r²SCAN gives Ba2SbO2Se2 in I4/mmm, #139 an unscreened plasma frequency of 2.16 eV, a root mean square (RMS) electron velocity on the Fermi surface of 5.16 ×10⁵ m/s, a ρλ of 55.4 ×10⁻¹⁶ Ω m², a smallest principal plasma frequency of 0.40 eV, a Drude plasma energy (maximum over directions) of 2.63 eV and a resistivity scaling figure of merit ρλ for the best axis of 37.4 ×10⁻¹⁶ Ω m².
r²SCAN predicts that Sr2Rh2Ge in C2/c has a worst-axis ρ_0λ of 45.9 ×10⁻¹⁶ Ω m².